Task: estimate the r2SCAN+SOC result for CaLaPt4 (space group F-43m).
Answer: computed band gap 0.00 eV